DFT results

At the r²SCAN on HSE06 geometries level, a vacancy of O next to a vacancy of Y in cubic Y2O3 in Ia-3 (charge -2, spin 1/2, on the Y site with 6 O at a mean 2.28 Å, about C1 symmetry, nucleus: Y with 5 O at 2.22 to 2.30 Å, 4.2 Å from the atom with the most spin) (remark: hardly checked against measurements for such a metal; the orbital term is left out, and may be large; the isotropic part lacks core polarization) shows an A_iso(⁸⁹Y) of -90.4 MHz and an A_dip(⁸⁹Y) (A∥ = A_iso + 2A_dip) of -7.71 MHz.